DFT results

At the PBEsol + Landauer transport level, O at the asymmetric 33.6° grain boundary (-2 -13 5)/(-3 -3 2) (Σ33) in bcc Mo (lowest-lying configuration found, 1.43 solute atoms nm⁻²) (remark: the same calculation in r2SCAN missed its lab check on pure metals' clean boundaries) shows a specific resistance added to the clean boundary's of 0.087 fΩ m², a specific resistance of 0.900 fΩ m², a mean electron reflection probability (incident from the (-2 -13 5) grain) of 53.4 %, a mean electron reflection probability (incident from the (-3 -3 2) grain) of 52.6 % and a Landauer conductance per area of 0.5894 ×10¹⁵ S/m².